Li8BaCd (C2/m) / r2SCAN+rVV10 / net spin moment: 0.03 μB/atom
CuAuH2S2 (Cmme) / r2SCAN+D4 / net spin moment: 0.00 μB/atom
scheelite-type LuVO4 (I41/a) / r2SCAN / net spin moment: 0.00 μB/atom
LiCeNF2 (Cmcm) / r2SCAN+rVV10 / net spin moment: 0.00 μB/atom
BHS (R3m) / r2SCAN+rVV10 / net spin moment: 0.00 μB/atom
hexagonal Rb3Sb (P63/mmc) / r2SCAN+rVV10 / net spin moment: 0.00 μB/atom
SbI3Cl8 (P-1) / r2SCAN+D4 / net spin moment: 0.00 μB/atom
Cd4GeI4 (I-4) / r2SCAN+rVV10 / net spin moment: 0.00 μB/atom
CaSiF6 (R3) / r2SCAN / net spin moment: 0.00 μB/atom
Rb2BaSnF6 (R3) / r2SCAN / net spin moment: 0.00 μB/atom
Pb2(CO3)(SeO3) (R3) / r2SCAN+rVV10 / net spin moment: 0.00 μB/atom
NbON (I41md) / r2SCAN+rVV10 / net spin moment: 0.00 μB/atom
Cs2NaBiBr6 (I4/m) / r2SCAN+rVV10 / net spin moment: 0.00 μB/atom
CsIO3 (I-43m) / r2SCAN+rVV10 / net spin moment: 0.00 μB/atom
LiYIn2 (Fm-3m) / r2SCAN / net spin moment: 0.00 μB/atom
Li2AuN3 (R-3m) / r2SCAN / net spin moment: 0.00 μB/atom
RbNbWO6 (P2) / r2SCAN / net spin moment: 0.00 μB/atom
La2Os2I (P63/mmc) / r2SCAN+rVV10 / net spin moment: 0.04 μB/atom
TiTaH3 (P4/nmm) / r2SCAN / net spin moment: 0.00 μB/atom
Li4CdAs2 (R3m) / r2SCAN+rVV10 / net spin moment: 0.00 μB/atom
α-GeTe (R3m) / r2SCAN+rVV10 / net spin moment: 0.00 μB/atom
Y5Os4Si14 (P21/c) / r2SCAN / net spin moment: 0.00 μB/atom
NaBa2ReO6 (Fm-3m) / r2SCAN / net spin moment: 0.00 μB/atom
CaMoPt (F-43m) / PBE / net spin moment: 0.00 μB/atom